Calculated properties

crystal; case; functional; remark; mean O K-edge absorption threshold energy over the 8 sites coordinated to 2 In and 1 Ga (defined at 0.25 Mb, 1 eV broadening, energy axis calibrated on the measured ZnO peak) [eV]; mean O K-edge absorption onset over the 3 sites bonded to 2 In, 1 Ga and 1 Zn (cross-section threshold 0.25 Mb, 1 eV broadening, calibrated to the measured ZnO peak) [eV]; mean O K-edge absorption threshold energy over the 3 sites coordinated to 2 In and 2 Zn (defined at 0.25 Mb, 1 eV broadening, energy axis calibrated on the measured ZnO peak) [eV]; mean O K-edge absorption threshold energy over the 5 sites coordinated to 3 In and 1 Zn (defined at 0.25 Mb, 1 eV broadening, energy axis calibrated on the measured ZnO peak) [eV]; mean O K-edge absorption threshold energy over the 5 sites coordinated to 1 In and 2 Ga (defined at 0.25 Mb, 1 eV broadening, energy axis calibrated on the measured ZnO peak) [eV]; mean O K-edge absorption onset over the 6 sites bonded to 1 In, 1 Ga and 1 Zn (cross-section threshold 0.25 Mb, 1 eV broadening, calibrated to the measured ZnO peak) [eV]
amorphous InGaZnO4 (cooled at 270 K/ps); random O atom, defect-free; r2SCAN with half a core hole; "such values missed their lab check; a learned potential made the glass"; 531.68; 532.08; 531.80; 531.67; 532.42; 531.91